r2SCAN-D4//ωB97X-D3(BJ) gives gaseous Nb(O)H (name: hydridooxoniobium) (remark: not checked against measurements; a ground state's spin is unsure) an adiabatic electron affinity of 1.09 eV and an anion vertical detachment energy of 1.24 eV.
ωB97X-D3(BJ) gives gaseous Nb(SH)2 (name: bis(sulfanyl)niobium) a Nb-S distance (center to ligand) of 2.352 Å and a S-Nb-S angle of 137 degrees.
r2SCAN predicts that an H atom (neighbours Ga at 1.68 Å (which has 4 O), In at 1.88 Å (4 O); nearest O at 2.43 and 2.44 Å) at an O vacancy holding one H (charge 0; as H on metal; the missing O was bonded to 2 In and 1 Ga; nearest metals In at 2.0 Å, In at 2.1 Å, In at 3.4 Å, In at 3.5 Å and In at 3.7 Å) in indium gallium oxide (amorphous, 3 In per 1 Ga) (remark: a learned potential made the glass; this form is never the stable one in HSE06) has a net s spin on the atom (in its PAW sphere) of 0.003 electrons.
HSE06 gives Sn-site Be in free-standing 1T-SnS2 single layer (remark: the same atoms are lower as another defect; a charge is only barely stable; such values missed their lab check) a transition level above valence band (+2/+1) of 0.84 eV, a transition level below conduction band (+2/+1) of 1.68 eV, a transition level relative to the vacuum level (+2/+1) of -6.60 eV, a transition level above valence band (+1/0) of 0.89 eV, a transition level below conduction band (+1/0) of 1.63 eV and a transition level relative to the vacuum level (+1/0) of -6.55 eV.